First-principles data

According to HSE06 hybrid DFT, the W vacancy in free-standing monolayer 2H-WS2 under 2% biaxial tensile strain (remark: depends on the cell's size; not checked against measurements) has a formation energy for charge state q = 0, with μ_W from body-centered cubic W of 7.04 eV, a formation energy of the neutral defect under W-rich conditions of 7.04 eV and a formation energy of the neutral defect under S-rich conditions of 4.34 eV. At the harmonic transition-state theory on optB88-vdW//rev-vdW-DF2 level, the SiF2CH3* → SiFCH3* + F* step on the Si-terminated IrSi(011) slab (axes b < a < c) (remark: the same calculation in rev-vdW-DF2 missed its lab check on barriers) shows a 200 °C forward rate constant, log10(k/s⁻¹) of 11.7, a 300 °C forward rate constant, log10(k/s⁻¹) of 11.8, a 400 °C forward rate constant, log10(k/s⁻¹) of 11.9 and a base-10 logarithm of the per-site reverse rate constant in s⁻¹ at 300 °C and unit coverages of 7.1. According to HSE06 hybrid DFT, Se on O's site in α-quartz SiO2 (P3221) (charge +1, spin 1/2, about C1 symmetry, nucleus: Se with 2 Si at 2.28 to 2.30 Å, part of the defect and with the most spin) has a ∫(ρ↑ − ρ↓) dV over the atom's Voronoi cell of 0.820 electrons, a net s-electron spin within the atom's projector augmented-wave sphere of 0.011 electrons, a site-projected net spin of p character (PAW sphere) of 0.532 electrons and a d-projected spin magnetization within the atom's PAW sphere of 0.001 electrons. At the PBE0-D3(BJ)//ωB97X-D3(BJ) level, the gas-phase dissociation SeF6 → SeF5 + F (remark: not checked against measurements) shows a 0 K bond dissociation energy of 3.48 eV. According to transition-state theory on ωB97M-V//r2SCAN+rVV10, the reaction NH2* + OctPO3H2 → C8H18O3P* + NH3 (OctPO3H2 = octylphosphonic acid) on amorphous Si3N4 with surface densities of 4.3 NH2 and 4.3 NH per nm² (2.33 nm² periodic slab, gas held at 10 Pa) (remark: r2SCAN+rVV10 missed its lab check on sticking probabilities; its edge-sharing tetrahedra may be unusually reactive; one patch of a glass that a learned potential made; other bonds change too; the slab has a lower form; with estimated vibrations) has a base-10 logarithm of the per-site net rate in s⁻¹ at 150 °C, assuming no competing reactions of 4.3, a base-10 logarithm of the per-site net rate in s⁻¹ at 250 °C, assuming no competing reactions of 4.2, a base-10 logarithm of the per-site net rate in s⁻¹ at 350 °C, assuming no competing reactions of 4.2 and a base-10 logarithm of the per-site net rate in s⁻¹ at 450 °C, assuming no competing reactions of 3.9. At the r2SCAN+rVV10 level, SnCl4 on clean W(110) (coverage 0.88 per nm², reacted: split into Sn (on W) and 4 × Cl (on W), 4 Sn-Cl bonds opened) (remark: this method missed its lab check) shows an energy of reactive adsorption from the gas phase, negative for exothermic adsorption of -8.15 eV. At the LAK on r2SCAN geometries level, an O atom (bonded to 2 In and 1 Ga; 3.41 Å from the defect) at an O vacancy holding one H (charge -1; as H on metal; the missing O was bonded to 1 In, 1 Ga and 1 Zn; nearest metals Ga at 1.4 Å, In at 1.7 Å, Zn at 2.2 Å, Zn at 3.3 Å and In at 3.5 Å) in glassy InGaZnO4 (remark: such values missed their lab check; a learned potential made the glass; metals trap two of the electrons, and in HSE06 such forms are almost never as stable as charge +1) shows a ¹⁷O C_Q of 3.57 MHz. At the PW6B95-D3(BJ)//ωB97X-D3(BJ) level, an intermediate in the gas-phase ligand metathesis Ga(CH3)3 + Al(C2H5)3 → Ga(C2H5)(CH3)2 + Al(C2H5)2(CH3) (singlet state, after bond formation but before bond cleavage) (remark: not checked against measurements) shows a H(298 K) − ΣH(free reactants, 298 K) of -67.5 kJ/mol. According to DFT (PBEsol), polar orthorhombic (space group No. 29) ZrO2 co-substituted with Gd (12.5% of cation sites) and Ge (6.25% of cation sites) plus compensating O-site vacancies (3.12% of O sites) (fully relaxed, one Zr26Gd4Ge2O62 special quasirandom structure (SQS), single-domain, x_1 along the long axis and x_3 along P, with P referenced to fluorite) (remark: not checked against measurements; the polar phase is strongly distorted; functionals disagree widely) has a piezoelectric modulus d33 of -3.7 pm/V and a piezoelectric strain coefficient d33,f of a laterally clamped film, along c of -2.53 pm/V. At the HSE06 on r2SCAN geometries level, an O atom (bonded to 2 In and 1 Ga; to 2 In, 1 Ga and 1 Zn without the defect; 2.78 Å from the defect) at an O vacancy holding one H (charge +1; as H on metal; the missing O was bonded to 1 In, 1 Ga and 2 Zn; nearest metals Zn at 2.0 Å, Zn at 2.0 Å, In at 2.2 Å, Ga at 2.5 Å and Zn at 3.4 Å) in amorphous In-Ga-Zn-O (In:Ga:Zn = 1:1:2) (remark: such values missed their lab check; a learned potential made the glass) shows a ¹⁷O C_Q of 3.73 MHz. According to ωB97M-V/C-PCM//B3LYP-D4, Si–N bond rupture upon H2SO4 attack on the silicon nitride model compound SiF3-N(SiH3)2 in aqueous media (associative alternative to the most favorable pathway found, 1 M etchant as a preformed complex, 3 added explicit waters) (remark: this method missed its lab check; rough, as a constrained structure stands in for a saddle; ωB97M-V's Si-N barriers are far below those from measured etch rates) has a ΔG‡(25 °C, largest rise from reactants or any earlier minimum) of 50.7 kJ/mol. According to ωB97M-V//ωB97X-D3(BJ), the gas-phase dissociation Ta(iPr)F4⁻ → Ta(iPr)F3⁻ (rearranged) + F (remark: not checked against measurements) has a dissociation energy (T = 0 K) of 5.84 eV.